Compound; System; Functional; ZPE correction to the activation barrier, relative to the adsorbed state [eV]; ZPE(TS) − ZPE(separated reactants) [eV]; Zero-point correction to E_ads before reaction [eV]; Change in zero-point energy from the separated reactants to the product [eV]
otherwise hydrogen-terminated Si(111) surface; reaction SiH3Cl(g) → SiH3* + Cl* (dissociative adsorption) at two neighbouring top atoms (bare Si and bare Si), 1.15 nm² supercell; r2SCAN+rVV10; 0.00; 0.01; 0.01; 0.02